Task: estimate the BEEF-vdW result for LiKMoO4 (space group I-4) (on the lattice of LiAgMoO4).
Answer: calculated energy band gap 4.4 eV

Q: What does rMS-RPBEl give for Bi3K3Te2SSe3 (space group Cm)?
A: The volume is 34 Å³ per atom.

Q: What does DFT (LDA) give for La3GeS2 (space group Immm)?
A: The D(E) averaged from about 0.4 eV below to about 0.4 eV above EF is 0.393 states/eV per atom.

Q: What does HISS give for SeO2 (selenium(IV) oxide) (space group P212121)?
A: The calculated energy band gap is 5.5 eV.